Simulation summary

- Sr2MgBi2 (Cmc21), (110) surface, 9.4 Å film: optB88-vdW E_vac − E_VBM 2.8 eV
- orthorhombic ordered Ga0.6Al0.4P (Imm2), (100) surface, film 3.9 angstroms in thickness: PBEsol E_vac − E_VBM 5.8 eV
- orthorhombic SrScCuSeTe2 (Cmcm), (110) surface, film 11.9 angstroms in thickness: PBEsol E_vac − E_VBM 4.6 eV
- monoclinic IrNiO4 (iridium nickel oxide) (P2/c), (001) surface, film 7.5 angstroms in thickness: HSE06 E_vac − E_VBM 6.7 eV
- cubic Cs2NaAlF6, (110) surface, film 12.1 angstroms in thickness: BEEF-vdW E_vac − E_VBM 7.2 eV
- tetragonal Cs2SnCl2I2 (I4/mmm), (100) surface, film 8.3 angstroms in thickness: r2SCAN E_vac − E_VBM 4.9 eV
- orthorhombic BaNd2CoO5 (barium neodymium cobalt oxide) (Immm), (100) surface, film 3.7 angstroms in thickness: r2SCAN E_vac − E_VBM 3.0 eV
- monoclinic SnWMoS6 (tin tungsten molybdenum sulfide) (Cm), atomically thin sheet, 2-layer: r2SCAN+D3(BJ) E_vac − E_VBM 5.6 eV
- monoclinic AlTe (aluminum telluride) (C2/m), atomically thin sheet, 2-layer: r2SCAN+D3(BJ) E_vac − E_VBM 5.2 eV
- orthorhombic AuSn4Sb3 (gold tin antimonide) (Pmn21), (110) surface, film 12.0 angstroms in thickness: rMS-RPBEl E_vac − E_VBM 4.3 eV
- Mg2BN2Br, thin film exposing the (010) face, t ≈ 10 Å, outermost B atoms replaced with P: HISS E_vac − E_VBM 5.8 eV
- orthorhombic InMnF3 (indium manganese fluoride) (Ama2), (010) surface, film 13.5 angstroms in thickness: r2SCAN (remark: not the ground state) E_vac − E_VBM 4.8 eV
- monoclinic ordered Hf0.5Zr0.25Ti0.25Se2 (P2/m), atomically thin sheet, 2-layer: rVV10 E_vac − E_VBM 5.5 eV
- monoclinic ordered GaTe0.5Se0.5 (C2/m), atomically thin sheet, 3-layer: rVV10 E_vac − E_VBM 5.1 eV
- baddeleyite-type TaNO, (110) surface, film 7.0 angstroms in thickness: HSE12 E_vac − E_VBM 6.3 eV
- trigonal ordered In0.25Al0.75P0.25As0.75 (P3m1), (11-20) surface, film 10.1 angstroms in thickness: HSE06 E_vac − E_VBM 5.7 eV
- Cs4PtO4 (C2/m), (010) surface, 6.6 Å film: LDA E_vac − E_VBM 1.5 eV
- monoclinic K2PbSeTe (P21/m), (010) surface, film 11.3 angstroms in thickness: TASK E_vac − E_VBM 4.0 eV
- monoclinic Bi3InSb2Te9 (Cm), atomically thin sheet, 2-layer: r2SCAN+D3(BJ)+SOC (remark: doubtful) E_vac − E_VBM 5.2 eV
- monoclinic wolframite ScNbO4, (110) surface, film 7.3 angstroms in thickness: PBEsol E_vac − E_VBM 6.8 eV
- monoclinic ordered Cd0.25Zn0.75S0.75Se0.25 (Cm), (010) surface, film 9.8 angstroms in thickness: LDA E_vac − E_VBM 6.2 eV
- AgZn2AlSe4 (I-42m), (100) surface, 14.4 Å film: TM E_vac − E_VBM 5.8 eV
- rhombohedral CsLaSTe (R3m), (11-20) surface, film 4.5 angstroms in thickness: PBEsol E_vac − E_VBM 4.7 eV
- Bi5SbSe3Te6, atomically thin sheet: PBEsol (remark: doubtful) E_vac − E_VBM 5.4 eV
- orthorhombic FrPbBi intermetallic (Imm2), (010) surface, film 10.8 angstroms in thickness: r2SCAN E_vac − E_VBM 3.4 eV
- Mg8SiSn3, (111) film, about 12 Å thick, with Zn for the outermost Mg: HISS+SOC E_vac − E_VBM 4.6 eV
- monoclinic double perovskite Sr2InNbO6, (010) surface, film 5.8 angstroms in thickness: r2SCAN+D3(BJ)-ATM E_vac − E_VBM 5.1 eV
- monoclinic ordered In0.25Ga0.25Al0.5N (C2/m), (010) surface, film 6.0 angstroms in thickness: HISS E_vac − E_VBM 5.4 eV
- beta-Ge3N4, (10-10) surface, film 13.9 angstroms in thickness: TM E_vac − E_VBM 6.9 eV
- Sn2Ge3C (Imm2), (100) surface, 9.7 Å film: MS0 E_vac − E_VBM 4.5 eV
- hexagonal Ca3SeC3 (P-6m2), (11-20) surface, film 10.1 angstroms in thickness: HSE06 E_vac − E_VBM 3.6 eV
- GaSF, atomically thin sheet: AM05 (remark: doubtful) E_vac − E_VBM 6.8 eV